Simulation summary

r²SCAN gives LiCaAlAs2 in Pmmm a density of states within about 0.2 eV of the Fermi energy of 0.451 states/eV per atom.

LDA predicts that TiTaO4 in Cmmm, No. 65 has a density of states within about 0.2 eV of the Fermi energy of 0.615 states/eV per atom and a largest on-site spin moment of 0.000 μ_B.

vdW-DF gives AuAlSbCl in R3m, No. 160 (at a pressure of 1.5 GPa) a density of states within about 0.2 eV of the Fermi energy of 0.348 states/eV per atom and a mean Fermi speed of 6.260 10⁵ m/s.

GGA-PBE gives TaRuIrCo in Pmmm, No. 47 (at a pressure of 7.5 GPa) a density of states within about 0.2 eV of the Fermi energy of 0.832 states/eV per atom and a mean Fermi speed of 3.982 10⁵ m/s.

GGA-PBE gives ordered Hf0.5Ti0.5B in Pmc21, No. 26 (-4.5% (001) biaxial strain) a density of states within about 0.2 eV of the Fermi energy of 0.486 states/eV per atom, a ΔE vs. the undeformed cell of 74.00 meV per atom and a mean in-plane normal stress in the tension-positive convention of -23.84 GPa.

GGA-PBEsol gives RuIrCuAg in P4mm a density of states within about 0.2 eV of the Fermi energy of 0.610 states/eV per atom, a mean Fermi speed of 4.344 10⁵ m/s, a free-carrier plasma energy averaged over all directions of 5.022 eV, a ħω_p,ab of 5.462 eV, an intraband plasma frequency ω_p (E ∥ c) of 4.000 eV and a mean ρ_0 × λ over crystal directions of 9.922 10⁻¹⁶ Ω m².

GGA-PBE predicts that Sr2MnFeO6 in P4/mmm, No. 123 ([110]–[001] shear strain: +0.75%) has a density of states within about 0.2 eV of the Fermi energy of 0.150 states/eV per atom, a spin polarization around the Fermi energy of 18.32 % and a largest on-site spin moment of 3.423 μ_B.

optB86b-vdW predicts that Zr2FePd3 in R-3m, No. 166 has a density of states within about 0.2 eV of the Fermi energy of 1.135 states/eV per atom, a spin polarization around the Fermi energy of -36.20 % and a largest on-site spin moment of 2.465 μ_B.

r²SCAN gives IrMnCoSi in F-43m, No. 216 (remark: doubtful) a density of states within about 0.2 eV of the Fermi energy of 0.221 states/eV per atom and a spin polarization around the Fermi energy of 99.04 %.

r²SCAN gives Fe6GaSb in P-6m2, No. 187 (AFM stacking of FM (0001) layers) a density of states within about 0.2 eV of the Fermi energy of 0.801 states/eV per atom, a spin polarization around the Fermi energy of -16.80 % and a largest on-site spin moment of 2.657 μ_B.

GGA-PBEsol predicts that NbWMo in Fmm2, No. 42 ((001)-plane biaxial strain: +3.6%, cell clamped out of plane) has a density of states within about 0.2 eV of the Fermi energy of 0.517 states/eV per atom, a mean Fermi speed of 7.301 10⁵ m/s, a ΔE vs. the undeformed cell of 67.19 meV per atom and a mean in-plane normal stress in the tension-positive convention of 17.57 GPa.

GGA-PBE predicts that Ru2Ag2AlAs in P4mm has a density of states within about 0.2 eV of the Fermi energy of 0.913 states/eV per atom.

GGA-PBEsol predicts that VW2Ge3Si3 in Cm, No. 8 ((001)-plane biaxial strain: -4.5%, cell clamped out of plane) has a density of states within about 0.2 eV of the Fermi energy of 0.297 states/eV per atom, a ΔE vs. the undeformed cell of 100.0 meV per atom and a mean in-plane normal stress in the tension-positive convention of -28.73 GPa.

WC gives WTaCo6 in P-6m2, No. 187 a density of states within about 0.2 eV of the Fermi energy of 0.993 states/eV per atom and a largest on-site spin moment of 0.000 μ_B.

LDA gives CrRu2Al in Fm-3m, No. 225 (fixed CrFe2Al cell) a density of states within about 0.2 eV of the Fermi energy of 0.644 states/eV per atom, a mean Fermi speed of 2.802 10⁵ m/s, a spin polarization around the Fermi energy of 37.87 % and a largest on-site spin moment of 0.495 μ_B.

LDA predicts that Zr3NiSi4 in Pm, No. 6 (fixed Zr3TiSi4 cell) has a density of states within about 0.2 eV of the Fermi energy of 0.555 states/eV per atom.